Simulation summary

HSE12s predicts that Cd substituting for Mg (next to 2 Bi and 10 Mg) in Mg14MnBi in P-6m2 (1 in 42) has a density of electronic states g(E) within roughly 0.4 eV on either side of the Fermi level of 0.380 states/eV per atom, a spin polarisation near the Fermi level of -10.76 %, a net magnetic moment of the simulation cell (spin only) of 13.88 μ_B and a maximum local spin moment of 4.786 μ_B.

r²SCAN+rVV10 predicts that a neutral manganese vacancy in AlAu5Mn in P4/mmm (28-atom cell) has a density of electronic states g(E) within roughly 0.4 eV on either side of the Fermi level of 0.298 states/eV per atom, a spin polarisation near the Fermi level of -2.44 %, a net magnetic moment of the simulation cell (spin only) of 4.722 μ_B and a maximum local spin moment of 4.511 μ_B.